monoclinic hafnium dioxide, silicon substituting for hafnium paired with a nitrogen interstitial, charge +1, C1 symmetry, atom: the defect's Si, with 3 O and 1 N as neighbours by r2SCAN => on-site force constant along the stiffest axis (all other atoms fixed) 50.4 eV/Å², on-site force constant along the intermediate principal axis (all other atoms fixed) 37.0 eV/Å², on-site IFC (softest axis, other atoms fixed) 33.5 eV/Å²
β-trisilicon tetranitride, carbon substituting for silicon paired with phosphorus substituting for silicon, charge -3, C1 symmetry, atom: the defect's P, with 3 N and 1 C as neighbours by r2SCAN (remark: the defect has a further local mode, which wasn't calculated; further local modes may be missing) => on-site force constant along the stiffest axis (all other atoms fixed) 69.0 eV/Å², on-site force constant along the intermediate principal axis (all other atoms fixed) 41.0 eV/Å², on-site IFC (softest axis, other atoms fixed) 28.8 eV/Å²
diamond cubic elemental silicon, nitrogen–vacancy pair, charge 0, Cs symmetry, atom: the defect's N, with 3 Si as neighbours by r2SCAN => on-site force constant along the stiffest axis (all other atoms fixed) 19.2 eV/Å², on-site force constant along the intermediate principal axis (all other atoms fixed) 19.0 eV/Å², on-site IFC (softest axis, other atoms fixed) 5.97 eV/Å²
4H-carborundum (P6_3mc), chlorine substituting for carbon, 4H polytype, charge -1, Cs symmetry, atom: the defect's Cl, with 4 Si as neighbours by r2SCAN => on-site force constant along the stiffest axis (all other atoms fixed) 11.8 eV/Å², on-site force constant along the intermediate principal axis (all other atoms fixed) 11.1 eV/Å², on-site IFC (softest axis, other atoms fixed) 7.11 eV/Å²